Calculated properties

Task: estimate the DFT (r2SCAN) result for the IrTe2(20-1) surface (space group C2/m, no. 12).
Answer: surface energy per unit area 0.5 J m-2

Task: estimate the r2SCAN+rVV10 result for the ZnCuKTe2(105) surface (space group I-4m2, no. 119).
Answer: surface energy per unit area 0.3 J m-2